Computed values

When a freestanding polar orthorhombic (Pmn2_1) HfO2 (011) slab with 5 cation layers (hkl for a 3.4 × 5.1 × 3.8 Å cell, 1 × (F⁻ added on the + face, O → F on the − face) per 43 Å² cell) is calculated with r²SCAN+rVV10 (remark: not checked against measurements; it may have no barrier to the lower form; only metastable), the interlayer spacing between cation layers 1 and 2 (numbered from the positively polarized surface) is 3.010 angstrom, the interlayer spacing between cation layers 2 and 3 (numbered from the positively polarized surface) is 3.040 angstrom, the interlayer spacing between cation layers 3 and 4 (numbered from the positively polarized surface) is 3.048 angstrom and the interlayer spacing between cation layers 4 and 5 (numbered from the positively polarized surface) is 3.046 angstrom.
We ran r²SCAN+rVV10 on an unsupported (111) nanosheet comprising 5 cationic layers of orthorhombic Pca21-ZrO2 (polar direction c, at the film's own equilibrium in-plane lattice, areas of the bulk-truncated cell, no surface passivation) (remark: not checked against measurements) and found that its interlayer spacing between cation layers 1 and 2 (numbered from the positively polarized surface) is 2.989 angstrom, its interlayer spacing between cation layers 2 and 3 (numbered from the positively polarized surface) is 3.021 angstrom, its interlayer spacing between cation layers 3 and 4 (numbered from the positively polarized surface) is 3.021 angstrom and its interlayer spacing between cation layers 4 and 5 (numbered from the positively polarized surface) is 3.006 angstrom.
We ran r²SCAN+rVV10 on a free-standing Hf0.5Zr0.5O2 slab (parent phase: antipolar orthorhombic Pbca, orientation: (100), cation layers: 6) (-1.5% equibiaxial strain, adsorbate-free, plane-by-plane Hf/Zr alternation, hkl relative to a 10.0 × 5.2 × 5.1 Å cell) (remark: not checked against measurements) and found that its interlayer spacing between cation layers 1 and 2 (numbered from the surface with the higher vacuum level) is 2.612 angstrom, its interlayer spacing between cation layers 2 and 3 (numbered from the surface with the higher vacuum level) is 2.716 angstrom, its interlayer spacing between cation layers 3 and 4 (numbered from the surface with the higher vacuum level) is 2.354 angstrom, its interlayer spacing between cation layers 4 and 5 (numbered from the surface with the higher vacuum level) is 2.726 angstrom and its interlayer spacing between cation layers 5 and 6 (numbered from the surface with the higher vacuum level) is 2.309 angstrom.
We ran r²SCAN+rVV10 on a free-standing brookite TiO2 nanosheet with (210) faces and 3 cation layers (indices based on a 9.2 × 5.4 × 5.1 Å unit cell, bare surfaces) (remark: not checked against measurements) and found that its interlayer spacing between cation layers 1 and 2 (numbered from the surface, averaged over both faces) is 3.491 angstrom.
We ran r²SCAN+rVV10 on a free-standing (001) film of 10 cation layers cut from α-PbO2-type (Pbcn) GeO2 (indexed on a 4.3 × 5.3 × 4.8 Å cell, bare) (remark: not checked against measurements) and found that its interlayer spacing between cation layers 1 and 2 (numbered from the surface, averaged over both faces) is 2.433 angstrom, its interlayer spacing between cation layers 2 and 3 (numbered from the surface, averaged over both faces) is 2.402 angstrom, its interlayer spacing between cation layers 3 and 4 (numbered from the surface, averaged over both faces) is 2.383 angstrom, its interlayer spacing between cation layers 4 and 5 (numbered from the surface, averaged over both faces) is 2.388 angstrom and its interlayer spacing between cation layers 5 and 6 (numbered from the surface, averaged over both faces) is 2.385 angstrom.